First-principles data

Task: estimate the DFT-r2SCAN result for interstitial Mo in MgZnO2 (Pmc21) (an ordered alloy) (remark: the spin is unsure; a lower state may be missing; this charge state isn't settled).
Answer: Mo local moment for q = +5 (PAW sphere) 0.83 μB, Mo local moment for q = +3 (PAW sphere) 0.92 μB and Mo local moment for q = +2 (PAW sphere) 1.62 μB